DFT results

HfRhNiCu (Pmmm) by DFT-HSE06 (remark: doubtful: it includes the strain energy of another functional's geometry) → formation energy from the elements -0.6 eV atom⁻¹
trigonal Li₂TiF₆ (P3̄1m) by DFT-r2SCAN (remark: doubtful: two programs disagree under PBEsol) → mean phonon thermal conductivity κ_ph at a temperature of 300 K 4.604 W/m-K, κ_ph(300 K) perpendicular to the c axis 3.913 W/m-K, lattice thermal conductivity parallel to c (300 K) 5.986 W/m-K, average lattice thermal conductivity of the isotopically pure crystal at 300 K 4.620 W/m-K
monoclinic LaIn₂BiTe₄ (P2/m), +1.2% biaxial strain in the (001) plane by HISS (remark: doubtful: the gap is so narrow that the bands may be crossed or inverted) → computed lowest direct bandgap 0.993 eV
tetragonal Au₂Bi₂O₂SSe (P4mm), on the lattice of Ag2Bi2O2SSe by rVV10 → lowest zone-center optical phonon frequency (negative if imaginary) -116.8 cm-1